Crystal; System; Functional; Remark; Result
a-AlF₃; ligand transfer F* + Sn(acac)2 → acac* + SnF(acac), which hands acac to a top Al atom (originally bonded to 5 F), cell area 1.39 nm²; rev-vdW-DF2//r²SCAN+rVV10; "not checked against measurements; one site of one small amorphous model"; "ΔE of the deepest bound state found vs. the separated reactants -2.75 eV; reaction energy from the deepest bound state found to the separated products 2.13 eV"
fluorinated w-ZnO(101̄0) (11.9 F/nm²); ligand transfer F* + SiHCl(CH3)2 → Cl* + SiHF(CH3)2, which hands Cl to a top Zn atom (originally bonded to 4 F and 1 O), cell area 1.34 nm²; RPBE//r²SCAN+rVV10; "not checked against measurements; the surface is metastable, as it has a lower form"; "ΔE of the deepest bound state found vs. the separated reactants -0.43 eV; reaction energy from the deepest bound state found to the separated products -0.32 eV"
surface-fluorinated β-Ga₂O₃(010), 11.6 F nm⁻²; ligand transfer F* + CCl4 → Cl* + CFCl3, which hands Cl to a top Ga atom (originally bonded to 3 F and 2 O), cell area 1.37 nm²; r²SCAN+rVV10; "not checked against measurements; the surface is metastable, as it has a lower form"; ΔE of the deepest bound state found vs. the separated reactants -1.25 eV
InF₃(011̄2) facet; ligand transfer F* + SnCl4 → Cl* + SnFCl3, which hands Cl to a top In atom (originally bonded to 6 F), cell area 1.17 nm²; RPBE//r²SCAN+rVV10; not checked against measurements; "ΔE of the deepest bound state found vs. the separated reactants 0.12 eV; reaction energy from the deepest bound state found to the separated products -0.03 eV"
ScF₃(100), fivefold site; ligand transfer F* + TiCl4 → Cl* + TiFCl3, which hands Cl to a top Sc atom (originally bonded to 5 F), cell area 1.62 nm²; RPBE//r²SCAN+rVV10; not checked against measurements; "ΔE of the deepest bound state found vs. the separated reactants -0.08 eV; reaction energy from the deepest bound state found to the separated products 0.16 eV"